Calculated properties

We ran r²SCAN on HSE06 geometries on the Va_Ga–S_N complex in α-gallium(III) nitride (charge -1, spin 1/2, about C1 symmetry, nucleus: Ga with 3 N at 1.92 to 1.94 Å and 1 S at 2.27 Å, 5.27 Å from the atom with the most spin) and found that its ⁶⁹Ga quadrupole coupling constant is 22.8 MHz and its ∫(ρ↑ − ρ↓) dV over the atom's Voronoi cell is 0.007 electrons.